Calculated properties

At the r²SCAN+U level, Ni₂O(PO₄) (space group I4₁/amd) shows a magnetic moment of 0.38 Bohr magnetons per atom.
According to r²SCAN+U, CoFe₄AlO₈ (space group C2/m) has a bipolar splitting energy of 0.18 eV.